compound	symmetry	system	functional	electron affinity [eV]
TiWO5	Pmn21	(100) surface, 9.4 Å film	PBEsol	5.53
MgZnO₂(112̄0) slab	R3m, No. 160	4.9-Å-thick slab	WC	3.52